Crystal	Symmetry	System	Method	Remark	Mean outward shift of the defect site's first shell of neighbours [Å]	Largest shift of a host atom [Å]
Au12AgZn3	P4/mmm	neutral Zn-on-Au antisite (site 5 of 5), 32-atom cell	r²SCAN	-	-0.052	0.281
cubic BaSrPdAg intermetallic	F-43m, no. 216	neutral strontium monovacancy, supercell of 32 atoms	r²SCAN	-	0.248	0.276
tetragonal cesium magnesium cadmium arsenide CsMg2Cd2As3	P4mm, no. 99	neutral cesium monovacancy, supercell of 32 atoms	r²SCAN	-	-0.007	0.103
monoclinic PbCd5S3Te3	Cm, no. 8	neutral sulfur monovacancy (site 2 of 3), supercell of 36 atoms	r²SCAN	-	-0.096	0.772
hexagonal lanthanum vanadium aluminum sulfide La3VAlS7	P63, no. 173	neutral aluminum antisite on the lanthanum site, supercell of 24 atoms	r²SCAN	not the ground state	-0.116	0.516
tetragonal ScNi2Zn intermetallic	P4/mmm, no. 123	neutral zinc antisite on the nickel site, supercell of 32 atoms	r²SCAN	-	0.054	0.065
WPd6In	P4/mmm	neutral W vacancy, 32-atom cell	r²SCAN	-	0.025	0.067
K3TaSeTe3	R3m	neutral Ta-on-Te antisite, 32-atom cell	HSE	-	-0.884	1.128
W3MoSe6Te2	Imm2	neutral Mo-on-Te antisite, 24-atom cell	r2SCAN+rVV10	-	-0.134	0.163
trigonal FeCoAl intermetallic	P3m1, no. 156	neutral cobalt monovacancy (14-fold site), supercell of 36 atoms	r²SCAN	-	-0.009	0.109
tetragonal Co2NiCu intermetallic	I-4m2, no. 119	neutral cobalt monovacancy (site 1 of 2), supercell of 32 atoms	r²SCAN	-	-0.019	0.091
terlinguaite (Hg2OCl)	-	neutral mercury monovacancy (5-fold site), supercell of 32 atoms	r²SCAN	-	0.200	0.810